First-principles data

| compound | space group | functional | remark | net magnetization [Bohr magnetons per atom] |
|---|---|---|---|---|
| LiCo5O8 | F-43m | r2SCAN+U | - | 0.00 |
| ferroelectric perovskite CdTiO3 | Pna21 | r2SCAN | - | 0.00 |
| Mn4Si | R-3m | r2SCAN | - | 0.00 |
| ScCrTe6 | R-3 | r2SCAN | - | 0.00 |
| CeAu2In | Fm-3m | r2SCAN | - | 0.00 |
| TiV2Cd5B4 | P-6m2 | r2SCAN | - | 0.11 |
| TmIr3B2 | P6/mmm | r2SCAN | 4f moments left out | 0.00 |
| LiMgAlH6 | P-31c | r2SCAN | - | 0.00 |
| LiNbO3-type MgSnO3 | - | r2SCAN | - | 0.00 |
| LaZnPO | R-3m | PBE | - | 0.00 |
| TaPdSi | Pnma | r2SCAN | - | 0.00 |
| HfCCl8 | P-1 | r2SCAN+rVV10 | - | 0.00 |